DFT results

1. KAuCl2 [P6_3/mmc], Te_Cl, substituted fraction x = 1/16: r2SCAN net spin moment of the cell 1.001 μB, largest spin moment on one atom 0.416 μB